[DFT-PBE] Mg2AgCuSb2 [R3m], Zn substituting for Cu, 1 in 4: ΔE_sub = 0.58 eV
[DFT-PBE] hexagonal strontium copper phosphide (SrCuP) [P6_3/mmc], P-site Se, 1-in-8 replacement: ΔE_sub = -0.13 eV
[DFT-PBE] 8H-ZnS [P63mc], Se substituting for S (site 2 of 4), 1 in 24: ΔE_sub = 0.29 eV
[SevenNet-l3i5+D3(BJ) (machine-learned potential)] orthorhombic mercury(II) oxide, O-site F, 1-in-16 replacement: ΔE_sub = -0.92 eV
[SevenNet-l3i5 (machine-learned potential)] half-Heusler TaRuSb, Ta-site vanadium, 1-in-8 replacement: ΔE_sub = 0.25 eV
[DFT (LDA)] rhombohedral ordered Sc0.75In0.25N [R-3m], N-site C (next to 3 In and 3 Sc), 1-in-16 replacement (remark: doubtful: it includes the strain energy of another functional's geometry): ΔE_sub = 4.43 eV
[PBE+D3(BJ)] monoclinic ordered Sb2S1.5Se1.5 [Pm], Se-site As (site 5 of 6), 1-in-12 replacement: ΔE_sub = 1.36 eV
[DFT (LDA)] GeC3O8 [C2], B substituting for C (site 2 of 2), 1 in 6 (remark: doubtful: it includes the strain energy of another functional's geometry): ΔE_sub = -2.67 eV
[DFT-PBE] chalcostibite CuSbS2 [Pnma], Pb substituting for Sb, 1 in 8: ΔE_sub = -0.23 eV
[DFT-r2SCAN] rhombohedral Pb4S2SeTe [R3m], Se-site As, 1-in-4 replacement: ΔE_sub = 1.71 eV
[DFT (LDA)] orthorhombic niobium molybdenum sulfide (NbMo3S8) [Pmm2], Mo-site Al (site 1 of 3), 1-in-6 replacement (remark: doubtful: it includes the strain energy of another functional's geometry): ΔE_sub = 3.33 eV
[r2SCAN+D3(BJ)-ATM] AlB2-type niobium diboride, Nb-site Ti, 1-in-8 replacement: ΔE_sub = -1.20 eV
[PET-OMat-S+D3(BJ) (machine-learned potential)] trigonal WSSe [P3m1], Se-site P (site 1 of 4), 1-in-12 replacement: ΔE_sub = 0.82 eV
[DFT-r2SCAN] Sn3SSe5, Se-site P (site 4 of 5) in a sheet, 1-in-15 replacement: ΔE_sub = 2.20 eV
[RPBE] tetragonal silver gallium aluminum selenide (Ag2GaAlSe4) [I-4], Ga-site Hg, 1-in-4 replacement (remark: doubtful: it includes the strain energy of another functional's geometry): ΔE_sub = 2.12 eV
[rev-vdW-DF2] TiMoSe4 [P-6m2], I substituting for Se (next to 3 Mo), 1 in 16 (remark: doubtful: it includes the strain energy of another functional's geometry): ΔE_sub = 0.77 eV